{"formula": "BaCa5O8Zr", "sg": "Immm", "xc": "DFT-HSE06", "calculated band gap Eg [eV]": 5.06}